First-principles data

At the r2SCAN level, TiMnGa2 (space group P4/mmm) shows a mean Bader charge (Ti) of 1.14 e, a mean Bader charge (Mn) of 0.10 e and a mean Bader charge (Ga) of -0.62 e.

According to r2SCAN, YGa2 (space group P6/mmm) has a mean Bader charge (Y) of 1.65 e and a mean Bader charge (Ga) of -0.82 e.

According to r2SCAN, NaTbSi2O6 (space group P2_1/c) has a mean Bader charge (Na) of 0.90 e, a mean Bader charge (Tb) of 2.29 e, a mean Bader charge (Si) of 3.32 e and a mean Bader charge (O) of -1.64 e.

At the r2SCAN level, SrCuAl (space group C2/m) shows a mean Bader charge (Sr) of 1.31 e, a mean Bader charge (Cu) of -1.51 e and a mean Bader charge (Al) of 0.19 e.

According to r2SCAN, ScMn2Ni9 (space group P4/mmm) has a mean Bader charge (Sc) of 1.50 e, a mean Bader charge (Mn) of 0.68 e and a mean Bader charge (Ni) of -0.32 e.

At the r2SCAN level, Pb2YSbO6 (space group Fm-3m) shows a mean Bader charge (Pb) of 1.40 e, a mean Bader charge (Y) of 2.24 e, a mean Bader charge (Sb) of 3.11 e and a mean Bader charge (O) of -1.36 e.

At the r2SCAN+rVV10 level, C20H20F6O4PS8 (space group P-1) shows a mean Bader charge (C) of 0.09 e, a mean Bader charge (H) of 0.07 e, a mean Bader charge (P) of 4.00 e, a mean Bader charge (O) of -1.12 e, a mean Bader charge (S) of 0.29 e and a mean Bader charge (F) of -0.83 e.

At the r2SCAN level, SrLaAg3 (space group Cmcm) shows a mean Bader charge (Sr) of 1.40 e, a mean Bader charge (La) of 1.22 e and a mean Bader charge (Ag) of -0.87 e.

At the r2SCAN+rVV10 level, C14H14CoN2O4 (space group P-1) shows a mean Bader charge (N) of -1.32 e, a mean Bader charge (H) of 0.07 e, a mean Bader charge (Co) of 1.42 e, a mean Bader charge (C) of 0.38 e and a mean Bader charge (O) of -1.27 e.

At the r2SCAN+U level, Sr(VO)2(PO4)2 (space group Fdd2) shows a mean Bader charge (Sr) of 1.70 e, a mean Bader charge (V) of 2.22 e, a mean Bader charge (P) of 3.88 e and a mean Bader charge (O) of -1.39 e.

According to r2SCAN, PrSF (space group P4/nmm) has a mean Bader charge (Pr) of 2.14 e, a mean Bader charge (S) of -1.30 e and a mean Bader charge (F) of -0.85 e.

According to r2SCAN+rVV10, RbTlHgBr4 (space group P2_1/m) has a mean Bader charge (Rb) of 0.85 e, a mean Bader charge (Tl) of 0.72 e, a mean Bader charge (Hg) of 0.64 e and a mean Bader charge (Br) of -0.55 e.

At the r2SCAN+rVV10 level, C22H20Ag2F6N4O6S2 (space group P-1) shows a mean Bader charge (F) of -0.68 e.

At the r2SCAN level, La4Cu2O (space group I4/mmm) shows a mean Bader charge (La) of 1.18 e, a mean Bader charge (Cu) of -1.64 e and a mean Bader charge (O) of -1.45 e.

According to r2SCAN, La4PdSn8 (space group Pmm2) has a mean Bader charge (La) of 1.43 e, a mean Bader charge (Pd) of -1.01 e and a mean Bader charge (Sn) of -0.59 e.

According to r2SCAN, LaY12In3 (space group P4/mmm) has a mean Bader charge (La) of -0.35 e, a mean Bader charge (Y) of 0.62 e and a mean Bader charge (In) of -2.29 e.